Simulation summary

Within r²SCAN+U, SrCoO2 (No. 63) is found to have an energy above competing phases of -17 meV/atom.
niobium dioxyfluoride (NbO2F) (No. 191) was studied in r2SCAN, where its bulk modulus equals 135 GPa. When NbO2F (Pm-3m) is measured, the bulk modulus is 24.8 GPa.
TiFe6Co3 (No. 65) was studied in PBE, where its density equals 7.86 g/cm³, its energy above competing phases equals 27 meV/atom, its cohesive energy equals 5.09 eV/atom and its states at Fermi level equals 0.49 per eV per atom.
Within HSE06, gunningite (ZnSO4·H2O) is found to have a computed band gap of 6.63 eV.